Q: What does CCSD(T)//ωB97X-D3(BJ) give for the gas-phase dissociative electron attachment e⁻ + GeF(NH2)3 → Ge(NH2)3⁻ + F (remark: not checked against measurements)?
A: The thermochemical threshold at 0 K is 4.15 eV.

Q: What does PBE0-D3(BJ)//ωB97X-D3(BJ) give for e + ZrCl → Zr+ + Cl- + e (ion-pair production, gas phase) (remark: not checked against measurements; a ground state's spin is unsure; an atom's spin-orbit lowering may be too small)?
A: The thermochemical threshold at 0 K is 7.81 eV.

Task: estimate the PBE0-D3(BJ)//ωB97X-D3(BJ) result for the gas-phase dissociative ionization e⁻ + SiI(OMe)2 → SiI(OMe) + OCH3⁺ (rearranged) + 2 e⁻ (remark: not checked against measurements).
Answer: thermochemical threshold at 0 K 10.25 eV

Q: What does r2SCAN-D4//ωB97X-D3(BJ) give for the gas-phase reaction e + CoBr(CO)₃ → Co(CO)₃ + Br⁺ + 2e (remark: not checked against measurements; a ground state's spin is unsure)?
A: The thermochemical threshold at 0 K is 14.69 eV.

Q: What does CCSD(T)//ωB97X-D3(BJ) give for the gas-phase dissociative ionization e⁻ + 1,3,5-C6H3F3 → C6H3F2 (SMILES Fc1c[c]cc(F)c1) + F⁺ + 2 e⁻ (parent molecule: 1,3,5-trifluorobenzene)?
A: The thermochemical threshold at 0 K is 22.70 eV.

Q: What does CCSD(T)//ωB97X-D3(BJ) give for the ionizing electron–W(OH)₃ collision producing W(OH)₂ + OH⁺ + 2e in the gas phase (remark: not checked against measurements; a ground state's spin is unsure)?
A: The thermochemical threshold at 0 K is 17.12 eV.

Q: What does B2GP-PLYP-D3(BJ)//ωB97X-D3(BJ) give for the gas-phase dissociative electron attachment e⁻ + GeCl(OEt) → GeCl⁻ + OEt (remark: not checked against measurements; a structure keeps a stray imaginary mode)?
A: The thermochemical threshold at 0 K is 2.76 eV.

Task: estimate the PBE0-D3(BJ)//ωB97X-D3(BJ) result for the gas-phase dissociative ionization e⁻ + ZnEtI → ZnI + C2H5⁺ + 2 e⁻ (remark: not checked against measurements).
Answer: thermochemical threshold at 0 K 10.84 eV

Q: What does B2GP-PLYP-D3(BJ)//ωB97X-D3(BJ) give for the F-loss channel forming Ge(OH)⁻ in DEA to gaseous GeF(OH) (remark: not checked against measurements)?
A: The thermochemical threshold at 0 K is 5.11 eV.

Q: What does ωB97M-V//ωB97X-D3(BJ) give for the gas-phase EI fragmentation MoSCl + e⁻ → [MoCl]⁺ + S + 2e⁻ (remark: not checked against measurements; unsure, as CCSD(T) disagrees)?
A: The thermochemical threshold at 0 K is 12.24 eV.

Task: estimate the ωB97M-V//ωB97X-D3(BJ) result for the gas-phase dissociative ionization e⁻ + SnClI2 → SnClI⁺ + I + 2 e⁻ (remark: not checked against measurements).
Answer: thermochemical threshold at 0 K 10.01 eV

Task: estimate the B2GP-PLYP-D3(BJ)//ωB97X-D3(BJ) result for the gas-phase dissociative electron attachment e⁻ + Hf(iPr)Cl3 → HfCl3⁻ + iPr (remark: not checked against measurements).
Answer: thermochemical threshold at 0 K 1.75 eV

Task: estimate the B2GP-PLYP-D3(BJ)//ωB97X-D3(BJ) result for the gas-phase dissociative electron attachment e⁻ + HfF4(OH2) → HfF3(OH2) + F⁻ (remark: not checked against measurements).
Answer: thermochemical threshold at 0 K 3.62 eV

Task: estimate the CCSD(T)//ωB97X-D3(BJ) result for the gas-phase dissociative electron attachment e⁻ + MeOCH2CH2OMe → CH2OMe⁻ (rearranged) + CH2OMe (parent molecule: 1,2-dimethoxyethane) (remark: not checked against measurements).
Answer: thermochemical threshold at 0 K 1.70 eV

Task: estimate the B2GP-PLYP-D3(BJ)//ωB97X-D3(BJ) result for the gas-phase dissociative ionization e⁻ + 2-C5F8 → CF3CF2CCCF2⁺ + F + 2 e⁻ (parent molecule: octafluoro-2-pentyne) (remark: this method's mean absolute error is over its lab check's limit).
Answer: thermochemical threshold at 0 K 13.39 eV

Task: estimate the PBE0-D3(BJ)//ωB97X-D3(BJ) result for the gas-phase reaction e + AsOBr → AsO + Br⁺ + 2e (remark: not checked against measurements).
Answer: thermochemical threshold at 0 K 14.69 eV

Q: What does B2GP-PLYP-D3(BJ)//ωB97X-D3(BJ) give for ion-pair production of Cl⁻ and the loosely bound complex [SnH₂]⁺ from SnH₂Cl by electron impact in the gas phase (remark: not checked against measurements)?
A: The thermochemical threshold at 0 K is 6.91 eV.

Task: estimate the B2GP-PLYP-D3(BJ)//ωB97X-D3(BJ) result for the gas-phase dissociative ionization e⁻ + MnH(CO)5 → MnH(CO)4⁺ + CO + 2 e⁻ (remark: not checked against measurements; a ground state's spin is unsure).
Answer: thermochemical threshold at 0 K 11.38 eV

Task: estimate the CCSD(T)//ωB97X-D3(BJ) result for the ionizing electron–MgBr(NH₂) collision producing MgBr + NH₂⁺ + 2e in the gas phase (remark: not checked against measurements).
Answer: thermochemical threshold at 0 K 14.70 eV

Task: estimate the r2SCAN-D4//ωB97X-D3(BJ) result for the gas-phase dissociative ionization e⁻ + Ga(OEt) → Ga⁺ + OEt + 2 e⁻ (remark: not checked against measurements; a structure keeps a stray imaginary mode).
Answer: thermochemical threshold at 0 K 10.08 eV

Task: estimate the B2GP-PLYP-D3(BJ)//ωB97X-D3(BJ) result for the gas-phase dissociative ionization e⁻ + (CF3)2CO → CF3CO + CF3⁺ + 2 e⁻ (parent molecule: hexafluoroacetone) (remark: this method's mean absolute error is over its lab check's limit).
Answer: thermochemical threshold at 0 K 12.43 eV

Q: What does ωB97M-V//ωB97X-D3(BJ) give for the gas-phase EI fragmentation CoOF + e⁻ → [CoF]⁺ + O + 2e⁻ (remark: not checked against measurements; unsure, as CCSD(T) disagrees)?
A: The thermochemical threshold at 0 K is 12.82 eV.

Q: What does PBE0-D3(BJ)//ωB97X-D3(BJ) give for the gas-phase dissociative electron attachment e⁻ + Ge(OH)(dmamp) → Ge(dmamp)⁻ (rearranged) + OH (dmamp: 1-dimethylamino-2-methyl-2-propoxo) (remark: not checked against measurements)?
A: The thermochemical threshold at 0 K is 4.09 eV.

Task: estimate the B2GP-PLYP-D3(BJ)//ωB97X-D3(BJ) result for the gas-phase dissociative electron attachment e⁻ + Ru(Me-amd)(CO) → Ru(CO)⁻ + Me-amd (Me-amd: N,N'-dimethylacetamidinato) (remark: not checked against measurements; spin-contaminated).
Answer: thermochemical threshold at 0 K 2.55 eV